Simulation summary

Hf4GaGe (#97), (211) slab / r2SCAN / surface energy γ: 2.0 J m⁻²
Na2Mo4O13 (#2), (110) slab / r2SCAN / surface energy γ: 0.3 J m⁻²
ScGa3O6 (#33), (112) slab / r2SCAN / surface energy γ: 1.4 J m⁻²
BeGeSi29N40 (#1), (001) slab / r2SCAN / surface energy γ: 2.6 J m⁻²
defect chalcopyrite zinc aluminum selenide, (101) slab / r2SCAN+rVV10 / surface energy γ: 0.8 J m⁻²
ZrSi (zirconium monosilicide) (#62), (310) slab / r2SCAN / surface energy γ: 1.7 J m⁻²
Cd2Be3Se5 (#5), (221) slab / r2SCAN+rVV10 / surface energy γ: 0.6 J m⁻²
Ba24Rh(BO3)8P7 (#164), (11-22) slab / r2SCAN / surface energy γ: 0.7 J m⁻²
Cu5O4Cl (P21/m), (101) surface / r2SCAN+U+rVV10 / surface energy γ: 0.9 J m⁻²
Rb2Cd2BrCl5 (#26), (010) slab / r2SCAN+rVV10 / surface energy γ: 0.3 J m⁻²
NiGa2 (#225), (211) slab, spin-unpolarized / r2SCAN (remark: perhaps lowered by a distortion) / surface energy γ: 1.3 J m⁻²
Ca2GaAlO5 (#46), (411) slab / r2SCAN (remark: may be polar) / surface energy γ: 1.5 J m⁻²
CaGa4 (#139), (110) slab / r2SCAN / surface energy γ: 0.7 J m⁻²
V4C3S2 (#164), (0001) slab / r2SCAN / surface energy γ: 0.0 J m⁻²
Mn2Co3Ni (Cmmm), (100) surface / r2SCAN / surface energy γ: 2.3 J m⁻²
Ti4As3 (#220), (211) slab / r2SCAN / surface energy γ: 1.4 J m⁻²
LaMgSn (Pnma), (101) surface / r2SCAN / surface energy γ: 0.9 J m⁻²
MgZn2Cl6 (P-31m), (11-23) surface / r2SCAN+rVV10 / surface energy γ: 0.2 J m⁻²
Cu5Be10Co3Ga2O10 (#156), (0001) slab / r2SCAN / surface energy γ: 2.5 J m⁻²
Sr6BeTh6F30 (#148), (10-10) slab / r2SCAN+rVV10 / surface energy γ: 0.8 J m⁻²
Hf3GeN2 (#194), (10-10) slab / r2SCAN / surface energy γ: 1.7 J m⁻²
KNa10Al11O22 (#8), (010) slab / r2SCAN / surface energy γ: 1.1 J m⁻²
Ca2Zr3O8 (#2), (10-2) slab / r2SCAN / surface energy γ: 1.1 J m⁻²
C14 HfAl2 (#194), (10-13) slab / PBEsol / surface energy γ: 1.9 J m⁻²
Ba3Cu2ScInO5Te2 (#63), (150) slab / r2SCAN / surface energy γ: 0.7 J m⁻²
Y7AlTcSi7O28 (P1), (-221) surface / r2SCAN / surface energy γ: 1.2 J m⁻²
Mg3Pt5B (#189), (21-31) slab / r2SCAN / surface energy γ: 1.6 J m⁻²
Ac2BiO2 (#64), (312) slab / r2SCAN / surface energy γ: 0.7 J m⁻²
Cs11KMg2Ge16 (#4), (001) slab / r2SCAN / surface energy γ: 0.2 J m⁻²
Ag8InAl6MoF32 (#2), (001) slab / r2SCAN / surface energy γ: 0.4 J m⁻²
B17N15 (#160), (10-14) slab / r2SCAN (remark: may be polar) / surface energy γ: 1.2 J m⁻²
As4S3 (tetraarsenic trisulfide) (#62), (111) slab / r2SCAN+rVV10 / surface energy γ: 0.1 J m⁻²